First-principles data

Compound, Space group, System, Functional, Result
tetragonal SrHfO3, I4/mcm, -, G0W0 from r²SCAN (with r²SCAN's spin-orbit coupling added), calculated spin-orbit-corrected G0W0 minimum direct gap 6.33 eV; calculated difference between the direct and fundamental band gaps (G0W0+SOC) 0.03 eV
Al2TeSe2, I41md, -, Boltzmann equation in r²SCAN+rVV10, "ratio of coherence conductivity κc to total lattice thermal conductivity κL at 300 K (BTE with the r2SCAN functional) 1.98 %; κL,max/κL,min at 300 K (r2SCAN, BTE) 1.08; 300 K lattice thermal conductivity (LTC) in the lowest-κ direction from r2SCAN Boltzmann transport calculations 3.68 W/mK; mean ratio of phonon line width to phonon frequency at 300 K (DFT-BTE, r2SCAN) 1.09 %; mean κ_lat at T = 300 K obtained by solving the phonon Boltzmann equation with r2SCAN force constants 3.78 W/mK"
AgCd2GaO4, I-4, -, HSE06, ΔHf -1.11 eV per atom
Cd2SnGeP4, I-4, (001) face, r2SCAN, surface energy 0.78 J/m2
LiPd2Ag3, P4/mmm, -, r²SCAN+rVV10, mean atomic volume 15.5 Å3/atom
Mg3ZnSe4, Pmn21, -, r2SCAN, mean atomic volume 25.4 Å3/atom
Cd2SnSiP4, I-4, temperature: 300, r2SCAN, "maximum directional lattice thermal conductivity at 300 K from the Boltzmann transport equation with r2SCAN 12.59 W/mK; r2SCAN-BTE orientationally averaged lattice thermal conductivity at 300 K in the isotopically pure limit 12.40 W/mK; τ_4ph⁻¹/τ_tot⁻¹ for heat-carrying modes (r2SCAN-BTE, T = 300 K) 11.5 %; r2SCAN BTE mean free path Λ50 at 50% thermal conductivity accumulation at 300 K 409.1 nm; κL along a at 300 K (BTE, r2SCAN) 12.59 W/mK; lattice thermal conductivity along the b axis at 300 K (BTE, r2SCAN) 12.59 W/mK"
famatinite-type InGa3P4, I-42m, -, r2SCAN, density 4.32 g/cc; decomposition energy (negative if stable) 15 meV per atom; E_coh per atom 3.53 eV per atom